Simulation summary

r²SCAN predicts that ordered ZrMo0.5W0.5Ge2Si2 in C222, no. 21 has a density of electronic states g(E) within roughly 0.4 eV on either side of the Fermi level of 0.218 states/eV per atom.
HSE06 gives Ir3 Ru1 Sr8 in Pm-3m, no. 221 (+2% strain along [111], no Poisson relaxation) a density of electronic states g(E) within roughly 0.4 eV on either side of the Fermi level of 0.607 states/eV per atom, an E(ε) − E(0) of 1.643 meV per atom and a uniaxial stress (tension positive) of 0.842 GPa.
PBEsol predicts that Ag1 Ca2 Ir2 in Immm, no. 71 has a density of electronic states g(E) within roughly 0.4 eV on either side of the Fermi level of 0.557 states/eV per atom and a frequency of the highest optical mode at Γ in the computed cell of 234.2 cm⁻¹.
HISS predicts that Ta10MoW in P-1 has a density of electronic states g(E) within roughly 0.4 eV on either side of the Fermi level of 0.819 states/eV per atom and a ΔH_mix relative to Ta5Mo (C2/m) and Ta5W (C2/m) of 0.437 meV per atom.
SCAN predicts that WC-type molybdenum phosphide has a density of electronic states g(E) within roughly 0.4 eV on either side of the Fermi level of 0.381 states/eV per atom.
r2SCAN+D4 predicts that ordered In0.75Ga0.25Sb0.5As1.5 in P3m1, no. 156 (using the In3GaAl2As6 cell parameters) has a density of electronic states g(E) within roughly 0.4 eV on either side of the Fermi level of 0.269 states/eV per atom.
rVV10 gives tin sesquisulfide in C2/m, no. 12 a density of electronic states g(E) within roughly 0.4 eV on either side of the Fermi level of 0.430 states/eV per atom and a frequency of the highest optical mode at Γ in the computed cell of 268.5 cm⁻¹.
HSE06+D3(BJ) predicts that ordered Ti2Sn0.5Ge0.5AsTe2 in I-42m, no. 121 has a density of electronic states g(E) within roughly 0.4 eV on either side of the Fermi level of 0.305 states/eV per atom, a G_Hill of 59.91 GPa, an aggregate Young's modulus Y (VRH) of 152.4 GPa, a frequency of the highest optical mode at Γ in the computed cell of 311.3 cm⁻¹ and a VRH Poisson's ratio of 0.272.
PBEsol gives Al3 Ru6 Ta1 Zr2 in Cmmm, no. 65 (using the Zr2TaRu6In3 cell parameters) a density of electronic states g(E) within roughly 0.4 eV on either side of the Fermi level of 0.526 states/eV per atom.
HISS gives TaWN2 in P31m (remark: doubtful) a density of electronic states g(E) within roughly 0.4 eV on either side of the Fermi level of 0.391 states/eV per atom.
r²SCAN predicts that Ta2 V1 in P4/nmm, no. 129 has a density of electronic states g(E) within roughly 0.4 eV on either side of the Fermi level of 1.360 states/eV per atom.
r²SCAN gives In1 Lu2 O6 Sn3 in C2/m, no. 12 (-2% (010) biaxial strain) a density of electronic states g(E) within roughly 0.4 eV on either side of the Fermi level of 0.123 states/eV per atom and a mean in-plane stress (negative in compression) of -4.918 GPa.